formula & symmetry & system & theory & remark & formation energy E$_f$ [eV] \\
\hline
Ta$_2$AgAl$_5$ & P4/mmm, tetragonal & neutral vacant Al site (next to 8 Al and 4 Ta), 32-atom supercell, referenced to the pure elements & PBE & - & 2.80 \\
Ru$_3$IrNi$_2$Al$_6$ & P4mm, tetragonal & neutral vacant Al site (next to 6 Al, 2 Ir, 2 Ni and 4 Ru), 24-atom supercell, referenced to the pure elements & PBE & doubtful: it includes the strain energy of another functional's geometry & 3.51 \\
YFe$_4$Al$_8$ & I4/mmm, tetragonal & neutral vacant Al site (14-fold site), 26-atom supercell, referenced to the pure elements & PBE & doubtful: it includes the strain energy of another functional's geometry & 2.33 \\
Mg$_3$ZnF$_8$ & Pmmm, orthorhombic & neutral vacant Mg site (site 3 of 3), 36-atom supercell, referenced to the pure elements & PBE & - & 11.94 \\
Na$_2$Cd$_3$S$_4$ & P$\bar{4}$3m, cubic & neutral vacant Na site (site 1 of 2), 36-atom supercell, referenced to the pure elements & PBE & doubtful: it includes the strain energy of another functional's geometry & 1.89 \\
Pd2Au & Immm & neutral Pd-on-Au antisite, 27-atom cell, Au-rich & r2SCAN & doubtful: it includes the strain energy of another functional's geometry & 0.23 \\
Zr$_2$Fe & I4/mcm, tetragonal & neutral vacant Fe site, Zr-rich limit, 24-atom supercell & r2SCAN & - & 1.25 \\
AlB2-type zirconium diboride & - & neutral N interstitial, B-rich limit, 24-atom supercell & r2SCAN & - & 3.55 \\